DFT results

compound; system; method; remark; result
a-InGaO (In:Ga = 1:5); "O atom (bonded to 3 Ga; 3.35 Å from the defect) at an O vacancy holding one H (charge +1; as H on metal; the missing O was bonded to 3 Ga; nearest metals Ga at 1.8 Å, Ga at 2.2 Å, Ga at 2.3 Å, Ga at 2.8 Å and Ga at 3.4 Å)"; LAK on r²SCAN geometries; "such values missed their lab check; a learned potential made the glass"; oxygen-17 quadrupolar coupling C_Q 5.67 MHz
BuSH adsorbed on bare TiN(100); coverage 0.86 per nm², intact; rev-vdW-DF2; the same calculation in r2SCAN+rVV10 missed its lab check; adsorption energy (negative if bound) -0.93 eV
gas-phase formation of WOClF3 and SiH2ClF from WOF4 and SiH2Cl2 via ligand exchange; -; transition-state theory with Eckart tunneling on ωB97M-V//ωB97X-D3(BJ); "not checked against measurements; part of the path wasn't followed, so the barrier may be higher"; "decadic logarithm of the fraction of reactive collisions in the infinite-pressure limit at 100 °C -12.0; decadic logarithm of the fraction of reactive collisions in the infinite-pressure limit at 200 °C -10.6; decadic logarithm of the fraction of reactive collisions in the infinite-pressure limit at 300 °C -9.6; decadic logarithm of the fraction of reactive collisions in the infinite-pressure limit at 400 °C -8.9"
In-doped wurtzite AlN with In on 8.33% of cation sites, confined to alternate (0001) planes; stress-free, Al44In4N48 cell; r²SCAN+rVV10; not checked against measurements; "unit-cell edge length a 3.138 angstrom; c lattice parameter 5.039 angstrom"
otherwise H-covered Si(001)-2×1; "reaction SnH3* + H* → SnH2* + H2(g) (elimination from an adsorbed fragment; the group's H leaves with the other site's H) at neighbouring atoms of two dimers in one row (Ge-SnH3 and Ge-H), 2.36 nm² cell"; RPBE//r²SCAN+rVV10; "not checked against measurements; a spin crossing wasn't calculated; its electronic state is in doubt; the path's product lies well above the lowest"; reverse barrier from the adsorbed products 0.06 eV
H/Si(100)-(2×1) (1 H per dimer atom) + HCl (2.5 nm⁻²); recoil ejection of H from the surface, kick along the outward normal to the H atom, which has 1 H-Si bond to the surface and lies 0.32 Å below the highest atom, 1.18 nm² cell at 0 K; RPBE on r²SCAN geometries; the same calculation in r2SCAN missed its lab check on differences between elements' cohesive energies; energy required to fully detach neutral H without re-optimisation of any atomic positions 3.55 eV
clean CoSi2(111) surface with Si–Co–Si trilayer termination; "surface Co atom (bonded to 7 Si, and to Zr of the adsorbate; 0.6 Å below the adsorbate-free surface's top heavy atom; one of 3 alike) beside intact adsorbed Zr(NMe2)4, coverage 0.91 per nm²"; r²SCAN ΔSCF on r²SCAN+rVV10 geometries; its lab check passed, but had no case like this; "Co 2p3/2 relative binding energy (substrate line set to zero) -0.16 eV; initial-state part of BE(Co 2p3/2) − BE(substrate Co 2p3/2) -0.07 eV; final-state term of ΔE_B(Co 2p3/2) relative to the substrate peak -0.09 eV"
the reaction SiH3N(CH3)2* → SiH2N(CH3)2* + H* on Si-terminated C49-TiSi2(021) (axes a < c < b); -; optB88-vdW//rev-vdW-DF2; "the same calculation in rev-vdW-DF2 missed its lab check; the surface itself rearranges"; "E_a from the adsorbed reactant 0.08 eV; E_a,app (from the gas-phase reactant) -1.08 eV"
amorphous SiO2 with 4.1 OH per nm²; "Cl atom (bonded to In; accepting an H bond from O) of intact adsorbed InCl3, coverage 0.69 per nm²"; r²SCAN on r²SCAN+rVV10 geometries; "one small patch, and a learned potential made the glass; the surface is metastable, as it has a lower form"; "ground-state Bader charge of Cl -0.62 e; Bader charge on core-ionised Cl, counting the hole's positive charge 0.09 e; Bader electron gain ΔN of the adsorbate in response to core ionization (overestimates the transferred charge) 0.10"
pristine am-InGaZnO4 surface; "C atom (bonded to 3 F and C; C-F 1.33 to 1.39 Å, C-C 1.51 Å) of intact adsorbed hexafluoroacetylacetone (enol), coverage 0.86 per nm²"; r²SCAN ΔSCF on r²SCAN+rVV10 geometries; "its lab check passed, but had no case like this; one small patch, and a learned potential made the glass; at best metastable, as a reacted form is lower; a bond of the surface opens"; C 1s XPS peak position on a binding-energy scale zeroed at the adsorbate-free surface's vacuum level and calibrated with one measured line 298.19 eV
monoclinic (P21/c) Hf0.5Zr0.5O2 with Ge on 18.8% of the cation sites; stress-free, one quasi-random Hf13Zr13Ge6O64 cell; r²SCAN+rVV10; "not checked against measurements; the monoclinic phase is strongly distorted"; calculated E_g (counting any defect levels) 4.0 eV
Cl at the Se site of monolayer SnSe in its puckered, phosphorene-type phase (free-standing); -; HSE06 hybrid DFT; such sites, shapes and spins missed their lab check; "net magnetic moment from spin at q = -2 1 μB; nearest-neighbour Cl–Sn distance in charge state -2 2.54 angstrom; out-of-plane height of Cl above the monolayer's outer atomic plane in the -2 charge state 2.54 angstrom; net Bader charge of Cl in the -2 charge state -0.72 e"
m-HfO2; point defect Fe(Hf), charge +2, spin 3, about C1 symmetry, nucleus: O with 3 Hf at 2.14 to 2.21 Å, 2.91 Å from the atom with the most spin; HSE06 hybrid DFT; a lower, rearranged state exists; "oxygen-17 hyperfine interaction tensor eigenvalue closest to zero 11.7 MHz; ¹⁷O HFC principal value A_ii (second largest in magnitude) 12.0 MHz; ¹⁷O A-tensor eigenvalue of largest magnitude -48.3 MHz; core-polarisation term of the isotropic ¹⁷O HFCC 16.9 MHz"
W(CO)6 adsorbed on chlorinated rutile TiO2(110) with 2.6 terminal and 2.6 bridging Cl per nm²; coverage 0.87 per nm², intact; RPBE-D3//r²SCAN+rVV10; "not checked against measurements; depends on the slab's thickness"; adsorption energy (negative if bound) -0.66 eV
aqueous conversion of [Bi(OH)2(H2O)4]⁺ (roughly octahedral, singlet) to [Bi(OH)2(H2O)2]⁺ (seesaw, singlet); balanced by liquid water; ωB97M-V/SMD//B3LYP-D4 with no outer waters; not checked against measurements; standard Gibbs energy change at 25 °C -15.4 kJ mol⁻¹
β-Si3N4(0001) (F: 6.0 nm⁻², NH: 6.0 nm⁻²); etch step (*N)2(*NH)SiF + HCl(g) → (*N)2SiClF···*NH2 (HCl adding across the Si-N back bond (to *NH)), 1.50 nm² cell; HSE06-D3(BJ)//r²SCAN+rVV10 with a CCSD(T) cluster correction; r2SCAN+rVV10 missed its lab check on barriers; "energy barrier from the adsorbed reactants to the transition state 1.50 eV; TS energy relative to isolated reactants 1.24 eV; reverse activation energy 0.29 eV; effective activation energy E_a,eff (greatest rise from any state to any later state) 1.50 eV"
diamond-cubic Ge; point defect Rh(Ge), charge -1, no free-carrier scattering, 1e20 defects/cm³; PBEsol (partly with r²SCAN force constants) + T-matrix and Boltzmann transport; "the same calculation in r2SCAN missed its lab check on dopants that give free carriers; rough, as its electronic state depends on the k-points; the host's gap nearly or wholly closes in this functional; the force constants are rough; sensitive to a small gap between the defect's levels"; "mean phonon-defect scattering rate at 0.5 THz (mass perturbation only) 0.0025 ns⁻¹; mean phonon-defect scattering rate at 1 THz (mass perturbation only) 0.051 ns⁻¹; mean phonon-defect scattering rate at 1.5 THz (mass perturbation only) 0.59 ns⁻¹; mean phonon-defect scattering rate at 2 THz (mass perturbation only) 4.8 ns⁻¹; mean phonon-defect scattering rate at 3 THz (mass perturbation only) 4.0 ns⁻¹; mean phonon-defect scattering rate at 4 THz (mass perturbation only) 1.3 ns⁻¹"
ZnF2_ads on ruthenium (0001); -; r²SCAN+rVV10//rev-vdW-DF2; the same calculation in rev-vdW-DF2 missed its lab check on binding energies; "adsorption Gibbs free energy ΔG_ads(T, p) at T = 200 °C and p = 10 Pa, harmonic approximation -1.14 eV; adsorption Gibbs free energy ΔG_ads(T, p) at T = 300 °C and p = 10 Pa, harmonic approximation -0.91 eV; adsorption Gibbs free energy ΔG_ads(T, p) at T = 400 °C and p = 10 Pa, harmonic approximation -0.68 eV"
isolated Co⁰–Ta⁰ atom pair; lowest electronic state found, relative to the separate atoms; scalar-relativistic r²SCAN; "not checked against measurements; r2SCAN's free Co atom has a configuration that isn't the lowest in CCSD(T); lacks spin-orbit coupling, which matters here"; "V(r = 1 Å) 124.0 eV; V(r = 1.1 Å) 71.70 eV; V(r = 1.2 Å) 40.60 eV; V(r = 1.3 Å) 21.81 eV; V(r = 1.4 Å) 10.70 eV; V(r = 1.5 Å) 4.272 eV"
polar orthorhombic HfO2 (space group 29) with cation-site Ni at 9.38% and compensating O vacancies on 4.69% of the O sublattice; stress-free, one quasi-random Hf29Ni3O61 cell; r²SCAN+rVV10; -; "density (ρ) 10.003 g cm⁻³; effective polar-mode frequency 305 cm^-1"
layered Ruddlesden-Popper perovskite Sr3Ti2O7; (001) film at +2% biaxial strain, space group Cmc21, the ideal Ruddlesden-Popper cell's axes a ≤ b, single domain at 0 K and fixed strain; DFT-LDA; "the same calculation in r2SCAN+rVV10 missed its lab check; functionals give different space groups; the cell is polar, so this may be a frozen ferroelectric's response"; "out-of-plane differential permittivity averaged over fields from −1 to +1 MV/cm 22.9; out-of-plane induced polarization at 1 MV/cm 1.94 μC cm⁻²; volumetric energy storage density (ESD) at 1 MV/cm applied across the film thickness 0.97 J/cm³"
Ni3Sn-type Rh3Mo; r2SCAN structure; r²SCAN+SOC + Boltzmann transport with a constant mean free path; the same calculation in r2SCAN missed its lab check; "single-band carrier concentration at 295 K from the absolute value of the mean R_H 6.79 ×10²² cm⁻³; Hall mobility per nm of mean free path at 295 K 1.01 cm² V⁻¹ s⁻¹"
CHC(O)CC(C)O adsorbed on Mo(321); -; rev-vdW-DF2; this method missed its lab check; formation energy E_f with respect to gaseous CH4, H2O and H2 3.51 eV
isolated Ti⁰–Nb⁰ atom pair; lowest electronic state found, classical scattering by the repulsive part of the potential, by centre-of-mass energy; scalar-relativistic ωB97M-V; not checked against measurements; "σ_m at 100 eV 3.73 Å²; σ_m at 300 eV 2.39 Å²; σ_m at 1000 eV 1.32 Å²; σ_m at 3000 eV 0.656 Å²"
a shorted capacitor of polar (Pca21) Hf0.5Zr0.5O2 (001) between W(110) electrodes; 8 cation planes thick, ordered alloy, bcc W strained to fit the film, abrupt single-domain model, polarization counted from cubic fluorite, with 1/2 F added for each outermost cation at its top interface, polarized toward the top interface; PBEsol with a finer k-mesh on r²SCAN+rVV10 geometries; "not checked against measurements; includes any change in the interface's reconstruction"; energy change from the stoichiometric interface (relative to F2 at 0 K, uncorrected) -3.90 eV per F added
gas-phase dissociation WO2(OiPr)2⁻ → WO(OiPr)2 + O⁻; -; ωB97M-V//ωB97X-D3(BJ); not checked against measurements; reaction energy for dissociation at 0 K 6.27 eV
tetragonal (P42/nmc) ZrO2; clamped to the polar phase's (111) plane at 0% biaxial strain, in its own lowest orientation; r²SCAN+rVV10; not checked against measurements; orientationally averaged ε_∞ 5.10
surface reaction HCHO_ads → CH2_ads + O_ads on single-crystal Pt(111); -; RPBE//rev-vdW-DF2; -; E_a,app (from the gas-phase reactant) 1.65 eV
hydroxylated MgO(111), with 13.1 bridging OH per nm²; gain peak (mostly the O-H stretch of weakly hydrogen-bonded OH bonded to three Mg) in the infrared difference spectrum (after less before, reacting groups only, field normal to the surface, 20 cm-1 line width) of the step O-H* + HfCl4 → O-HfCl3* + HCl, 0.9 nm² cell; r²SCAN+rVV10; "not checked against measurements; the product may have lower forms"; gain in integrated IR intensity per cell, taken as that of one line of matching height 260 km/mol
MoI3 on the Mo/Si-terminated (110) surface of tetragonal MoSi2; -; rev-vdW-DF2; this method missed its lab check; "adsorption energy E_ads (negative = bound) -5.82 eV; formation energy, ΔE_form, using solid Mo, HI gas and H2 gas as references -4.94 eV"
metal-ferroelectric-metal stack of (111)-oriented Pca2_1 HfO2 and Al(111) electrodes at zero bias; 6 cation planes thick, fcc Al strained to fit the film, abrupt single-domain model, polarization counted from cubic fluorite; r²SCAN+rVV10; not checked against measurements; internal electric field along the film normal (positive along the polarization) 1.1 MV/cm
gaseous IrCp(OH2); name: aqua(cyclopentadienyl)iridium; ωB97X-D3(BJ); a ground state's spin is unsure; "stockholder (Hirshfeld) charge on Ir -0.11 e; charge on the Cp moiety from Hirshfeld population analysis -0.12 e; Hirshfeld charge on the aqua ligand 0.23 e; net Hirshfeld spin population at the Ir site 1.56; Hirshfeld spin population ρ_s(Cp) 0.38; Hirshfeld spin population on the aqua ligand 0.06"